First-principles data

[optB88-vdW] ordered Cd0.6Zn0.4Se0.4S0.4Te0.2 in Imm2 (remark: doubtful: it includes the strain energy of another functional's geometry): E_mix (ref. Cd3Zn2Se4Te and Cd3Zn2S4Te, both Imm2) = -0.765 meV per atom